Computed values

LiYS2 [I41/amd], neutral O at an interstitial site (O_i), 32-atom simulation cell, with respect to the elemental phases; r2SCAN meta-GGA; formation enthalpy: -0.97 eV
Zn6SeTe5 [Pm], neutral Te-site vacancy (VTe) (site 4 of 5), 24-atom simulation cell, with respect to the elemental phases; optPBE-vdW (remark: doubtful: it includes the strain energy of another functional's geometry); formation enthalpy: 2.80 eV
NiCu5 [Amm2], neutral Cu-site vacancy (VCu) (site 1 of 5), in the nickel-rich limit, using a cell of 36 atoms; DFT (PBEsol); formation enthalpy: 1.46 eV
Al7P6As [R3m], neutral Al-site vacancy (VAl) (site 6 of 7), 56-atom simulation cell, with respect to the elemental phases; r2SCAN+rVV10 (remark: doubtful: it includes the strain energy of another functional's geometry); formation enthalpy: 5.34 eV
Pt6PdAl [P4/mmm], neutral antisite Pt on the Al sublattice (PtAl), 32-atom simulation cell, with respect to the elemental phases; AM05 (remark: doubtful: it includes the strain energy of another functional's geometry); formation enthalpy: 2.68 eV
Mg4Ni5Sn6 [Cm], neutral Mg vacancy (site 4 of 4), 45-atom cell, from the pure elements; r2SCAN meta-GGA; formation enthalpy: 2.11 eV
Hg2SiS4 [I-4], neutral S-on-Hg antisite (site 2 of 2), 35-atom cell, from the pure elements; optB88-vdW (remark: doubtful: it includes the strain energy of another functional's geometry); formation enthalpy: 1.65 eV
Pb4Sn3Se2Te5 [Cm], neutral Sn-site vacancy (VSn) (site 3 of 3), 42-atom simulation cell, with respect to the elemental phases; optB88-vdW (remark: doubtful: it includes the strain energy of another functional's geometry); formation enthalpy: 1.15 eV
Ta8Nb5 [P-1], neutral Ta-site vacancy (VTa) (site 3 of 4), in the tantalum-rich limit, using a cell of 26 atoms; r2SCAN meta-GGA; formation enthalpy: 3.34 eV
TlCuF3 [I4/mcm], neutral Tl vacancy, 30-atom cell, from the pure elements; TM (remark: doubtful: it includes the strain energy of another functional's geometry); formation enthalpy: 2.90 eV
CuTiZrS4 [Imma], neutral Ti-site vacancy (VTi), 28-atom simulation cell, with respect to the elemental phases; MACE-MPA-0 (machine-learned potential); formation enthalpy: 3.84 eV
Ru3Te8 [R-3], neutral O at an interstitial site (O_i), in the ruthenium-rich limit, using a cell of 33 atoms; DFT (PBEsol); formation enthalpy: -0.85 eV